First-principles data

Task: estimate the HSE result for As_Ga near the HfO2/GaAs(110) interface (1.1 Å into the GaAs from interface 2, the lower (110) face of GaAs against HfO2, at a site bonded to 3 As + 1 O) (remark: one site in one model; a metastable level; includes a wider rearrangement of the stack; not converged with the cell's size; this method missed its lab check; includes rebonding).
Answer: vertical charge transition level above the GaAs VBM (charge 0 → -1) 1.88 eV, ionic relaxation energy in charge state -1 after a vertical transition from charge state 0 0.70 eV, vertical charge transition level above the GaAs VBM (charge -1 → 0) 0.61 eV, ionic relaxation energy in charge state 0 after a vertical transition from charge state -1 0.57 eV and total mass-weighted displacement, 0/-1 17.4 amu^½ Å